ordered Sn0.0625Ge0.8125Si0.125 (space group P3m1, no. 156); PBE; a-axis length: 4.076 Å; lattice constant c: 26.80 Å
ordered CrTa0.5Nb0.5O4 (space group Imm2, no. 44); PBE (remark: doubtful: it includes the strain energy of another functional's geometry); energy relative to the composition-weighted average of CrTaO4 and CrNbO4 in their I41md forms: 0.264 meV/atom
ordered InTe0.5Se0.25S0.25 (space group P3m1, no. 156); vdW-DF2; computed energy separation between the highest filled and lowest empty states: 0.131 eV
Hf2Zr3CN4 (space group Cm, no. 8), V_Zr^0 defect (site 1 of 3), periodic cell with 30 atoms; LAK; density of states N(E) averaged over approximately E_F ± 0.4 eV: 0.246 states/eV per atom
chromium monosilicide (CrSi) (space group P213, no. 198), (001) surface, thickness t = 6.8 Å; PBE (remark: doubtful); workfunction: 4.38 eV [lab value: CrSi (P213): work function = 3.47 eV (298 K)]
ferroelectric LiNbO3 (space group R3c); PBE; average ε_∞: 5.270; directionally averaged long-wavelength refractive index: 2.296; birefringence Δn (n_e − n_o): -0.063 [lab value: electronic permittivity = 4.5 (single crystal, at 1060 nm, square of refractive index at 1.06 um), refractive index = 2.272 (single crystal, at 700 nm), size of the birefringence = 0.086 (single crystal, at 633 nm)]
potassium platinum hydride K2PtH4 (space group I4/mmm, no. 139), (100) surface, thickness t = 14.2 Å; PBE0@PBE; E_vac − E_VBM: 6.35 eV
SnPtS2Se2 (space group P3m1, no. 156), vanadium substituting for Sn, 1 of 4 replaced; PBE+D3(BJ); energy of substitution: -0.63 eV